Simulation summary

Crystal & Symmetry & System & Method & Remark & Calculated energy band gap [eV] & experimental value \\
\hline
Au2Ag3 & I4/mmm & at 3 GPa & HSE06 hybrid DFT & - & 0.0 & - \\
GaSb$_4$P$_2$As$_3$ & Imm2 & - & SOGGA & - & 0.0 & - \\
ZnHfPtPd & F-43m & on the lattice of MgHfPtPd & PBEsol+DMFT & - & 0.0 & - \\
LiBaP & P6$_3$/mmc & - & r2SCAN meta-GGA & - & 1.4 & - \\
MgSc$_2$HfO$_6$ & R3 & - & HISS & - & 7.3 & - \\
RbIrSe$_2$ & R-3m & - & HSE06 hybrid DFT & - & 1.9 & - \\
rubidium dichloroiodide (RbICl$_2$) & R-3m & - & r2SCAN meta-GGA & - & 2.4 & - \\
AuPd$_4$ & I4/mmm & - & HSE06 hybrid DFT & - & 0.0 & - \\
SrNiPtZn2 & Cmcm & - & r2SCAN meta-GGA & - & 0.0 & - \\
ZrMn$_2$O$_6$ & P-31m & at 5 GPa & HSE06 hybrid DFT & not the ground state & 3.6 & - \\
LaMg2As2 & C2/m & - & HSE06 hybrid DFT & - & 0.0 & - \\
WSiC$_2$ & Pmc2$_1$ & - & MS2 & - & 0.0 & - \\
HfTi$_3$S$_8$ & R-3m & - & HSE06 hybrid DFT & - & 0.4 & - \\
Rb$_2$PtSe$_2$ & Immm & +1.2% biaxial strain in the (100) plane & HSE06 hybrid DFT & - & 2.0 & - \\
NiAu$_4$In & P4/mmm & - & HSE06 hybrid DFT & - & 0.0 & - \\
wurtzite CdSe & P63mc & +2% biaxial strain in the (10-10) plane, other dimensions held & vdW-DF & - & 0.4 & unstrained CdSe (wurtzite, P63mc): band gap 1.75 eV (298 K) \\
Al$_2$B$_6$N$_5$P$_3$ & P3m1 & - & HSE06 hybrid DFT & - & 1.0 & - \\
W5NbRh2 & P-4m2 & - & HSE06 hybrid DFT & - & 0.0 & - \\
TiV2S4Se2 & P-3m1 & on the lattice of TiSn2S4Se2 & HISS & - & 0.0 & - \\
Ta$_5$Mo & Cmmm & - & BLYP & - & 0.0 & - \\
cubic diamond (carbon) & - & +2.4% biaxial strain in the (110) plane, other dimensions held & HSE06 hybrid DFT & - & 5.1 & unstrained C (diamond, Fd-3m): band gap 5.6 eV (0 K) \\
MgZnO$_2$ & P4/nmm & 2 + 2 superlattice & GW (G₀W₀@HSE06) & - & 4.7 & Mg0.5Zn0.5O (alloy): band gap 4.5 eV (film, metastable solid solution) \\
In$_2$AlGaN$_3$As & Cm & - & rMGGAC & - & 0.0 & - \\
Al$_3$As$_2$Sb & Pmn2$_1$ & - & GGA-PBEsol & - & 0.6 & - \\